Computed values

With PBE, we obtain for SiGe2N4 (Fd-3m, cubic) a calculated energy band gap of 1.7 eV. With PBE0@PBE, we obtain for a (001) film of SnO2 (about 8 Å thick, with Hf for the outermost Sn) a calculated energy band gap of 4.1 eV. With HSE06@PBE, we obtain for thenardite (sodium sulfate) (Fddd, orthorhombic) a calculated energy band gap of 6.8 eV. Calculations on a (110) film of scandium monosulfide (about 9 Å thick, with lanthanum in place of the outermost scandium) with rVV10 yield a calculated energy band gap of 0.0 eV.